{"compound": "Mo2 Nb1 O11 Ta1", "space_group": "R3m", "system": "2D sheet, 2 layers", "method": "PBE+D3(BJ)", "cleavage energy [J/m²]": 0.48}